Calculated properties

Formula & Symmetry & Functional & Result \\
\hline
tetragonal MgFe$_2$Ge$_2$ & I4/mmm, tetragonal & r²SCAN & calculated band gap E$_g$ 0.00 eV \\
orthorhombic VO(OH) & Pnma, orthorhombic & r²SCAN & maximum on-site magnetic moment 1.53 μB; spontaneous magnetization 0.67 T; E(lowest non-FM order) − E(FM) 4 meV per magnetic atom \\
monoclinic NaGe$_2$Cl$_5$ & C2, monoclinic & DD-RSH-CAM with spin-orbit coupling & calculated band gap E$_g$ 5.45 eV \\
trigonal Be$_2$(BO$_3$)Br & P3, trigonal & r2SCAN+rVV10 & density 2.68 g/cm^3; signed distance to the hull of all other phases (positive above) 39 meV atom⁻¹; E$_{coh}$ 5.92 eV atom⁻¹ \\